We ran PBE0 on tin lead silicide (SnPbSi₁₄) (P4̄2m, No. 111) (in the SnGeSi₁₄ lattice) and found that its calculated band-gap energy is 1.0 eV. When titanium zirconium nitride (TiZrN₂) (P4/mmm, No. 123) (at 4 GPa) is calculated with PBEsol+SOC, the calculated band-gap energy is 0.0 eV.